{"formula": "elementary step CH3CH(CH3)OH* → CH3C(CH3)OH* + H* on O-covered Mo(110) with 10.7 preadsorbed O atoms per nm²", "case": "supercell area of 1.12 nm²", "xc": "harmonic transition-state theory on rev-vdW-DF2", "remark": "this method missed its lab check on clean surfaces' barriers; the layer has a lower arrangement that the search missed; any barrier to entering the layer is left out; may be too fast, as any rise to the separated fragments isn't counted", "base-10 logarithm of the reaction probability per incident gas molecule at 300 °C, if not blocked by the layer": -4.7}
{"formula": "decomposition of CH3CH2I* to C2H5* + I* on the (0001) surface of ruthenium precovered with ethylbenzene at 1.3 molecules per square nanometer", "case": "1.59 nm² cell, PhEt: ethylbenzene", "xc": "harmonic transition-state theory on rev-vdW-DF2", "remark": "this method missed its lab check on clean surfaces' barriers; any barrier to entering the layer is left out", "base-10 logarithm of the reaction probability per incident gas molecule at 300 °C, if not blocked by the layer": 0.0}
{"formula": "the reaction CH3CH2I* → C2H5* + I* on Ir(111) precovered with 1.9 (Cp) per nm²", "case": "1.61 nm² cell", "xc": "harmonic transition-state theory on rev-vdW-DF2", "remark": "this method missed its lab check on clean surfaces' barriers; the layer has a lower arrangement that the search missed; any barrier to entering the layer is left out; further bonds break past the saddle", "base-10 logarithm of the reaction probability per incident gas molecule at 300 °C, if not blocked by the layer": 0.0}
{"formula": "the reaction H2O* → OH* + H* on Rh(111) precovered with 1.9 acac per nm²", "case": "1.57 nm² cell, acac: acetylacetonate", "xc": "harmonic transition-state theory on rev-vdW-DF2", "remark": "this method missed its lab check on clean surfaces' barriers; any barrier to entering the layer is left out", "base-10 logarithm of the reaction probability per incident gas molecule at 300 °C, if not blocked by the layer": -4.0}